DFT results

We ran PBEsol ΔSCF on r²SCAN+rVV10 geometries on a surface Si atom (bonded to Si and 4 Ti, and to Ta of the adsorbate; 0.1 Å below the adsorbate-free surface's top heavy atom; one of 2 alike) beside reacted TaF5 (split into F4Ta (on Si and Ti) and F (on Ti)) on bare C54-TiSi2(001) (coverage 0.64 per nm²) (remark: its lab check passed, but had no case like this; the thin slab distorts; the surface is metastable, as it has a lower form; other products may be lower) and found that its core-level Si 2p3/2 binding energy (from the Fermi level, calibrated to one measured line) is 99.11 eV and its core-level Si 2p3/2 binding-energy shift (relative to the substrate's own line) is -0.05 eV.

We ran PBEsol ΔSCF on r²SCAN+rVV10 geometries on a surface Si atom (bonded to 2 Si and Ge, and to O of the adsorbate; 0.7 Å below the adsorbate-free surface's top heavy atom) beside intact adsorbed EtOH on clean, dimerized Si$_{0.5}$Ge$_{0.5}$(100) with p(2x2) dimer buckling (surface concentration Γ = 0.82 nm⁻²) (remark: one random arrangement of the alloy) and found that its core-level Si 2p3/2 binding energy (from the vacuum level of the adsorbate-free surface, calibrated to one measured line) is 105.05 eV and its core-level Si 2p3/2 binding-energy shift (relative to the substrate's own line) is 0.76 eV.

We ran PBEsol ΔSCF on r²SCAN+rVV10 geometries on a Si atom (in C2H7NSi; bonded to H and N, and to 2 O of the surface) of the adsorbed product of the step O-H* + O-SiH(NMe2)2* → (O)2SiH(NMe2)* + HNMe2 (earlier: SiH(NMe2)3 binds at O-H and loses NMe2 as HNMe2) on a-InGaZnO$_{4}$ functionalized with OH at 6.9 groups/nm² (surface concentration Γ = 0.86 nm⁻²) (remark: its lab check passed, but had no case like this; one small patch, and a learned potential made the glass; the surface is metastable, as it has a lower form; the product may have lower forms) and found that its core-level Si 2p3/2 binding energy (from the vacuum level of the adsorbate-free surface, calibrated to one measured line) is 105.81 eV.

We ran RPBE ΔSCF on r²SCAN+rVV10 geometries on a Si atom (bonded to 3 H, and to Co and Si of the surface) of intact adsorbed SiH3 on bare CoSi2(111), ending in a Si-Co-Si trilayer (coverage 0.91 per nm²) (remark: its lab check passed, but had no case like this) and found that its core-level Si 2p3/2 binding energy (from the Fermi level, calibrated to one measured line) is 99.94 eV and its core-level Si 2p3/2 binding-energy shift (relative to the substrate's own line) is 0.44 eV.

When a Si atom (in C4H12N2Si; bonded to 2 N, and to 2 Ir of the surface) of reacted SiH2(NMe2)2 (split into C4H12N2Si (on Ir) and 2 × H (on Ir)) on bare Ir(111) (coverage 0.98 per nm²) is calculated with PBEsol ΔSCF on r²SCAN+rVV10 geometries (remark: its lab check passed, but had no case like this; other products may be lower), the core-level Si 2p3/2 binding energy (from the Fermi level, calibrated to one measured line) is 100.00 eV.

When a Si atom (bonded to 3 Cl and Si) of intact adsorbed Si2Cl6 on clean Ge(100)-p(2×2) surface with asymmetric dimers (surface concentration Γ = 0.78 nm⁻²) is calculated with r²SCAN ΔSCF on r²SCAN+rVV10 geometries (remark: its lab check passed, but had no case like this; at best metastable, as a reacted form is lower), the core-level Si 2p3/2 binding energy (from the vacuum level of the adsorbate-free surface, calibrated to one measured line) is 106.70 eV.

We ran PBEsol ΔSCF on r²SCAN+rVV10 geometries on a surface Si atom (bonded to 3 N, and to Co of the adsorbate; 0.2 Å below the adsorbate-free surface's top heavy atom) beside intact adsorbed dicobalt hexacarbonyl tert-butylacetylene on bare (0001) face of beta-Si$_{3}$N$_{4}$ (surface concentration Γ = 0.67 nm⁻²) (remark: its lab check passed, but had no case like this; the surface is metastable, as it has a lower form; partly dissociated, with a bond stretched by over 18%; at best metastable, as a reacted form is lower; a bond of the surface opens) and found that its core-level Si 2p3/2 binding energy (from the vacuum level of the adsorbate-free surface, calibrated to one measured line) is 106.39 eV and its core-level Si 2p3/2 binding-energy shift (relative to the substrate's own line) is -0.34 eV.

We ran PBEsol ΔSCF on r²SCAN+rVV10 geometries on a Si atom (bonded to 4 Cl) of intact adsorbed SiCl4 on F/a-HfO$_{2}$ at 6.7 F atoms nm⁻² (surface concentration Γ = 0.84 nm⁻²) (remark: its lab check passed, but had no case like this; one small patch, and a learned potential made the glass; the surface is metastable, as it has a lower form; at best metastable, as a reacted form is lower) and found that its core-level Si 2p3/2 binding energy (from the vacuum level of the adsorbate-free surface, calibrated to one measured line) is 109.75 eV.

When a surface Si atom (bonded to O and 2 C, and to Cl of the adsorbate; 1.1 Å below the adsorbate-free surface's top heavy atom) beside reacted BCl3 (split into CH3BCl2 (with CH3 from the slab, with no bond to the surface) and Cl (on Si)) on amorphous SiO$_{2}$ (OSiMe3: 2.1 nm⁻², OH: 2.1 nm⁻²) (surface concentration Γ = 0.69 nm⁻²) is calculated with r²SCAN ΔSCF on r²SCAN+rVV10 geometries (remark: its lab check passed, but had no case like this; one small patch, and a learned potential made the glass; the surface is metastable, as it has a lower form; other products may be lower), the core-level Si 2p3/2 binding energy (from the vacuum level of the adsorbate-free surface, calibrated to one measured line) is 106.81 eV, the core-level Si 2p3/2 binding-energy shift (relative to the substrate's own line) is -1.57 eV, the initial-state part of the Si 2p3/2 shift (relative to the substrate's own line) is -1.24 eV and the final-state (screening) part of the Si 2p3/2 shift (relative to the substrate's own line) is -0.33 eV.

We ran PBEsol ΔSCF on r²SCAN+rVV10 geometries on a Si atom (in ClH2Si; bonded to 2 H and Cl, and to O of the surface) of reacted SiH2Cl2 (split into ClH2Si (on O) and Cl (on Zn)) on hydroxylated wurtzite ZnO(0001) with a bridging OH density of 5.6 × 10¹⁴ cm⁻² (surface concentration Γ = 0.92 nm⁻²) (remark: its lab check passed, but had no case like this; the slab has an unscreened polarization field; the slab's own field lowers the top's lines by roughly 0.2 eV against the substrate's; other products may be lower) and found that its core-level Si 2p3/2 binding energy (from the vacuum level of the adsorbate-free surface, calibrated to one measured line) is 104.87 eV.

When a Si atom (in ClH2Si; bonded to 2 H and Cl, and to F of the surface) of reacted SiH2Cl2 (split into ClFH2Si (with F from the slab, with no bond to the surface) and Cl (on Al)) on AlN(10-10), with one F on each top Al and one H on each top N (coverage 1.08 per nm²) is calculated with HSE06 ΔSCF on r²SCAN+rVV10 geometries (remark: its lab check passed, but had no case like this; other products may be lower), the core-level Si 2p3/2 binding energy (from the vacuum level of the adsorbate-free surface, calibrated to one measured line) is 109.09 eV.

When a Si atom (bonded to O and 3 C) of intact adsorbed SiMe3(OH) on bare (010) surface of NiSi (space group Pnma, b < a and b < c) (surface concentration Γ = 0.89 nm⁻²) is calculated with RPBE ΔSCF on r²SCAN+rVV10 geometries (remark: its lab check passed, but had no case like this; the thin slab distorts; the surface is metastable, as it has a lower form; the hole is probably overscreened in this small cell), the core-level Si 2p3/2 binding energy (from the Fermi level, calibrated to one measured line) is 101.98 eV and the core-level Si 2p3/2 binding-energy shift (relative to the substrate's own line) is 2.31 eV.

We ran PBEsol ΔSCF on r²SCAN+rVV10 geometries on a surface Si atom (bonded to 3 Si, and to N of the adsorbate; 0.3 Å below the adsorbate-free surface's top heavy atom) beside reacted Ta(NtBu)(NEt2)3 (split into C12H29N3Ta (on Si) and C4H10N (on Si)) on clean Si(100)-p(2×2) surface with asymmetric dimers (surface concentration Γ = 0.42 nm⁻²) (remark: its lab check passed, but had no case like this; other products may be lower) and found that its core-level Si 2p3/2 binding energy (from the vacuum level of the adsorbate-free surface, calibrated to one measured line) is 105.04 eV and its core-level Si 2p3/2 binding-energy shift (relative to the substrate's own line) is 0.70 eV.